DFT results

O-site vacancy in an amorphous InGaZnO4 model cooled at 3 K/ps (sample #7 (168 atoms), Fermi level at the CBM, relative to ½O2) was studied in DFT-HSE06 (remark: a learned potential made the glass; not checked against measurements), where its defect formation energy at the lowest-energy site, q = +2 equals 2.70 eV and its defect formation energy at the lowest-energy site, q = 0 equals 2.36 eV.